Calculations on tetragonal Y₅PtGa₂ intermetallic (I4/mcm) with r2SCAN yield an Im ε_inter at ħω = 3 eV of 6.6 and an Im ε_inter at ħω = 5 eV of 7.7.